The (211) surface of NaBaAlWO6 in P42/mmc was studied in r²SCAN, where its surface energy equals 1.10 J/m2.
Within r²SCAN, ordered NaHg0.5Zn0.5Br2(301) in I-42m, no. 121 is found to have a surface energy of 0.08 J/m2.
Within r²SCAN, Mn3Nb2Si(11-21) in P63/mmc, no. 194 is found to have a surface energy of 2.32 J/m2.
Mn3TiVZr(11-23) in R3m, no. 160 was studied in r²SCAN, where its surface energy equals 2.04 J/m2.
Within r²SCAN, BiNb6Sb(311) in Fmmm, no. 69 is found to have a surface energy of 1.27 J/m2.
Fe4KN4(310) in I4/m, no. 87 was studied in r²SCAN, where its surface energy equals 1.11 J/m2.
N3W2(111) in Cm, no. 8 was studied in r²SCAN, where its surface energy equals 2.31 J/m2.
Within r²SCAN, the (12-32) surface of CsCN in R3m is found to have a surface energy of 0.16 J/m2.
Within r²SCAN, O18Sc6Sr7Ti(01-12) in R-3, no. 148 is found to have a surface energy of 1.21 J/m2.
Within r²SCAN, Be4Mn4Nb3Sc(021) in Pmm2, no. 25 is found to have a surface energy of 2.27 J/m2.
Br6Cl3Cs3Sb2(01-12) in P-3m1, no. 164 was studied in r²SCAN+rVV10, where its surface energy equals 0.19 J/m2.
Within r²SCAN, B6Ca2O11(110) in P4bm, no. 100 is found to have a surface energy of 0.78 J/m2.
Within r²SCAN, CCs4I3N(11-4) in Cm, no. 8 is found to have a surface energy of 0.14 J/m2.
Within r²SCAN+rVV10, AsBrTe(210) in F-43m, no. 216 is found to have a surface energy of 0.24 J/m2.
Within GGA-PBEsol, Ga3Ni8Ti5(211) in Pm-3m, no. 221 (non-spin-polarized) is found to have a surface energy of 2.12 J/m2.
Cr2GeN(021) in Cmcm, no. 63 was studied in r²SCAN, where its surface energy equals 1.14 J/m2.
La2O3(013) in Pnma, no. 62 was studied in r²SCAN, where its surface energy equals 0.90 J/m2.
The (110) surface of Li8Zn2Ni6O15 in I4/mmm was studied in r²SCAN, where its surface energy equals 1.35 J/m2.
Within r²SCAN, Ca2CrH6(331) in Fm-3m, no. 225 is found to have a surface energy of 0.68 J/m2.
Within r²SCAN+rVV10, the (100) surface of CdPbAs8 in P-1 is found to have a surface energy of 0.33 J/m2.
Within r²SCAN+rVV10, the (013) surface of Sb4B19O2N17Br5F in P1 is found to have a surface energy of 0.19 J/m2.
Within r²SCAN, Cs3Pb4Pd(010) in Pmmn, no. 59 is found to have a surface energy of 0.17 J/m2.
Within r²SCAN+U, Mn3O6Te(10-17) in R3, no. 146 is found to have a surface energy of 0.93 J/m2.
Within r²SCAN, AgF2Na(11-26) in R-3m, no. 166 is found to have a surface energy of 0.50 J/m2.